First-principles data

We ran DFT-r2SCAN on UPSe (P4/nmm) (+2.4% uniaxial strain along [001]) and found that its calculated VBM–CBM gap is 0.00 eV.
When Ag₃InP₂O₈ (C2/m) is calculated with DFT-HSE06, the calculated VBM–CBM gap is 3.01 eV.
When CoPdNi₄ (C2/m) (+3% uniaxial strain along [100]) is calculated with DFT-HSE06, the calculated VBM–CBM gap is 0.00 eV.
When MgNi₅ (P-62m) is calculated with DFT (LDA), the calculated VBM–CBM gap is 0.00 eV.
We ran HSE06@PBE on GaAl5P4As2 (Cm) (+2% biaxial strain in the (001) plane) and found that its calculated VBM–CBM gap is 2.10 eV.
We ran vdW-DF-cx on Co₇Au₂ (P-31m) (on the lattice of Pd7Au2) and found that its calculated VBM–CBM gap is 0.00 eV.
We ran DFT-r2SCAN on TaTi₃V₆W₂ (R-3m) (R-3m order with 50% unlike pairs) and found that its calculated VBM–CBM gap is 0.00 eV.
When Ca3YPt4 (I4/mmm) (+1.5% uniaxial strain along [001], other dimensions held) is calculated with DFT-HSE06, the calculated VBM–CBM gap is 0.00 eV.